DFT results

Within DD-RSH-CAM, Ca2Al3GaSe8 in Pm is found to have a computed Eg (direct) of 4.189 eV.

Within HSE06+D3(BJ), NbS2 in P63/mmc (started as P63/mmc) is found to have an elastic stiffness coefficient c33 of 82.28 GPa, an elastic stiffness coefficient c44 of 32.26 GPa and a ν_VRH of 0.184.

Within WC, Cu2HgTiS4 in I-42m (+1.5% uniaxial strain along [100]) is found to have a strain-induced change in total energy of 0.497 meV atom⁻¹ and a σ (uniaxial, tension positive) of 0.527 GPa.

Within SevenNet-l3i5 (machine-learned potential), Zr2CuAl in P4/mmm is found to have a polycrystalline shear modulus in the Voigt-Reuss-Hill approximation of 30.81 GPa, a VRH Young's modulus of 84.08 GPa, an elastic stiffness coefficient c11 of 124.0 GPa, an elastic stiffness coefficient c12 of 94.93 GPa, an elastic stiffness coefficient c13 of 92.37 GPa and an elastic stiffness coefficient c33 of 122.4 GPa.

Within HSE06+D3, ZrTi3Se12 in Cm (-1% uniaxial strain along [100]) is found to have a longest Zr bond length in the first coordination shell of 2.856 angstrom and an average strain perpendicular to the loading direction of 0.099 %.

Within r²SCAN+rVV10, FeNiAl2 in P4/mmm is found to have an atomic volume of 11.5 Å3/atom.

SrIn2SnO6 in R-3 (+1% biaxial strain in the (0001) plane) was studied in GGA-PBEsol, where its strain-induced change in total energy equals 2.480 meV atom⁻¹ and its half-trace of the in-plane stress tensor (compression negative) equals 2.741 GPa.

A 2D form of Sb2S3 (-0.8% uniaxial strain along a shortest lattice vector) was studied in DFT-LDA, where its computed band gap Eg equals 1.24 eV.

R-Nb2O5 was studied in revPBE0, where its computed Eg (direct) equals 5.280 eV. Measurements on Nb2O5 (orthorhombic, Pbam) find a band gap of 3.5 eV.

Within GGA-PBEsol, NbMoW5 in Cm (-3% biaxial strain in the (001) plane) (remark: doubtful: it relaxed to a cell whose proportions differ from the given one's by over 8%) is found to have a computed band gap Eg of 0.00 eV.

Within GGA-PBEsol, BaCaMn4Sb4 in Pm (on the lattice of BaCaMn4Bi4) is found to have a magnetization M of 1.38 μB per atom.

Zr2SnSSe5 in Cm (-0.8% biaxial strain in the (001) plane) was studied in r²SCAN+D3(BJ), where its computed band gap Eg equals 0.30 eV.

C18H19Cl2FeN6O3S2 in Cc was studied in DFT-LDA, where its max. atomic spin moment ms equals 3.905 μB.

Within PBEsol+SOC, USiS in P4/nmm is found to have a density of states N(E) averaged over approximately EF ± 0.2 eV of 1.670 states/eV per atom, a max. atomic spin moment ms of 1.168 μB and a maximum absolute m_orb over all atomic sites of 1.489 μB.

Within r²SCAN, LaCo2B2 in I4/mmm (+3% uniaxial strain along [001], other dimensions held) is found to have a density of states N(E) averaged over approximately EF ± 0.2 eV of 0.441 states/eV per atom and a σ (uniaxial, tension positive) of 5.500 GPa.

Within AM05, RuCu2 in Cmcm is found to have a computed band gap Eg of 0.00 eV.

Within PET-OMAD-S (machine-learned potential), In5As2Sb3 in R-3m is found to have a wavenumber of the lowest-lying optical phonon at the Brillouin zone centre (negative if imaginary) of 37.27 cm⁻¹.

Cd3Zn3SSe5 in P3m1 was studied in vdW-DF-cx, where its atomic volume equals 25.6 Å3/atom.

Within r²SCAN, AgTlVF6 in F-43m (-4.5% biaxial strain in the (111) plane, other dimensions held) is found to have a near-EF spin polarization of 100 %, a max. atomic spin moment ms of 1.026 μB and a half-trace of the in-plane stress tensor (compression negative) of -5.911 GPa.

Hg3ZnS2Se2 in P3m1 was studied in GGA-PBEsol, where its wavenumber of the lowest-lying optical phonon at the Brillouin zone centre (negative if imaginary) equals 19.28 cm⁻¹.

YAgCuPb in F-43m was studied in GGA-PBEsol, where its elastic stiffness coefficient c44 equals 36.50 GPa and its ν_VRH equals 0.390.

Within mBJ, pyrite-type GeN2 is found to have a mh* (harmonic average over directions) of 0.550 m₀ and an optical transition energy (median) of 9.826 eV.

BaPtPb in P213 was studied in r²SCAN, where its density ρ equals 9.291 g/cm3, its mean nearest-neighbour (NN) spacing equals 2.896 angstrom, its unit-cell edge length a equals 7.280 angstrom and its average distance from the Pb site to its 3 nearest neighbors equals 2.674 angstrom.

Si2CSn in Pmm2 was studied in SCAN (remark: doubtful: it includes the strain energy of another functional's geometry), where its formation enthalpy equals 0.89 eV atom⁻¹.

Ta2Co in I4/mcm was studied in GGA-PBEsol, where its K0 equals 240 GPa.

Y4SeTe5 in C2/m (-1.2% biaxial strain in the (010) plane) was studied in MACE-MPA-0 (machine-learned potential), where its atomic volume equals 33.9 Å3/atom.

W3N in P6322 (at 6 GPa) was studied in r²SCAN, where its relative change in volume ΔV/V0 equals -1.633 %.

HfOS in P213 (+1.5% uniaxial strain along [001]) was studied in PET-OMat-S (machine-learned potential), where its atomic volume equals 15.5 Å3/atom.

Within GGA-PBEsol, Co2Pt2Ni3 in R-3m is found to have an atomic volume of 12.1 Å3/atom.

Within DFT-LDA, ZnAu2Ga in P63/mmc (remark: doubtful: it includes the strain energy of another functional's geometry) is found to have a formation enthalpy of -0.16 eV atom⁻¹.

Sc6Zn7 in R-3m was studied in r²SCAN, where its elastic stiffness coefficient c33 equals 120.0 GPa, its elastic stiffness coefficient c44 equals 37.05 GPa, its ν_VRH equals 0.303, its polycrystalline longitudinal sound velocity equals 4.957 km/s, its vt (polycrystal) equals 2.634 km/s and its θD^el equals 333.7 K.

NaLi5Se6 in R32 was studied in SevenNet-0 (machine-learned potential), where its K0 equals 23 GPa.